Simulation summary

Crystal & Symmetry & Case & Functional & Result \\
\hline
Sc3Zr & P4/mmm & (110) surface, 4.5 Å film & HSEsol & work function 2.9 eV \\
CaMg$_2$Pd$_9$ & P4/mmm, No. 123 & neutral Pd monovacancy (V$_{\mathrm{Pd}}$) (site 2 of 4), periodic cell with 24 atoms & r²SCAN & density of states within about 0.4 eV of the Fermi energy 0.719 states/eV per atom \\
TaW3Mo2 & P4/mmm & Bi substituting for W (next to 4 Mo and 4 W), 1 in 12 & HSE & density of states within about 0.4 eV of the Fermi energy 0.432 states/eV per atom \\
BaCaIrGa & R3m & neutral Ca-on-Ba antisite, 28-atom cell, from the pure elements & r²SCAN & formation enthalpy -0.1 eV \\
SnSi$_4$ & Cm, No. 8 & - & HISS & calculated widest gap in the density of states around E$_F$ 0.753 eV; calculated energy separation between the highest filled and lowest empty states 0.753 eV \\
BaPd3Ga4 & P4/mmm & neutral Ba interstitial, 32-atom cell, from the pure elements & r²SCAN & formation enthalpy 3.2 eV \\
GaAl$_3$As$_2$PBi & Cm, No. 8 & - & r²SCAN & B$_0$ 68 GPa \\
Mg$_2$Pd & I4/mcm, No. 140 & (101) slab, 8.4 Å thick & PET-OMAD-S (machine-learned potential) & surface energy per unit area 1.0 J m-2 \\
Nb$_2$Sn$_3$ & Cmce, No. 64 & (110) slab, 11.2 Å thick & WC & density of states within about 0.2 eV of the Fermi energy 0.563 states/eV per atom \\
ScRh$_4$Ga$_3$ & R$\bar{3}$m, No. 166 & - & GGA-PBEsol & B$_0$ 198 GPa \\
Y$_2$PdAuAl$_4$ & Amm2, No. 38 & (010) slab, 8.7 Å thick & WC & calculated band-gap energy 0.0 eV \\
NbCu$_2$ & P6$_3$/mmc, No. 194 & - & r²SCAN & density of states within about 0.4 eV of the Fermi energy 1.049 states/eV per atom \\